At the HSE06+D3 level, a two-dimensional (2D) nanosheet of boron monoselenide shows an ionization energy of 6.16 eV. At the r2SCAN+rVV10 level, a two-dimensional (2D) nanosheet of Te2Se (two monolayers stacked with a 180° twist, tellurium above tellurium) (remark: doubtful) shows an ionization energy of 5.82 eV.